mBJ predicts that CdZn6Se7 (space group R3m) has a reciprocal of the direction-averaged inverse hole effective mass of 0.622 m_e.
MS2 predicts that rhombohedral TlAgMnSnI6 (space group R3, rhombohedral) has a reciprocal of the direction-averaged inverse hole effective mass of 0.644 m_e and a largest local spin magnetic moment μ_spin of 4.337 μ_B.
PET-OMat-S (machine-learned potential) gives CoTi2Te4 (space group C2/m) a minimum optical phonon frequency ω_min at the Γ point (imaginary modes negative) of 64.38 cm⁻¹.
DFT (PBEsol) predicts that Co2Ge3 (space group C2/c) has a mean atomic volume of 14.4 Å³ per atom.